First-principles data

Crystal	Case	Functional	Remark	Energy change of the surface reaction, each species adsorbed on its own [eV]
HI(a) → H(a) + I(a) on the (111) face of iridium precovered with iodine at 5.8 atoms/nm²	supercell area of 1.03 nm²	optB88-vdW//rev-vdW-DF2	not checked against measurements	-0.87